{"compound": "Ba2PbBr3I3", "space_group": "P-6", "method": "PBEsol", "ΔE vs. P-62m order [meV atom⁻¹]": -1.686}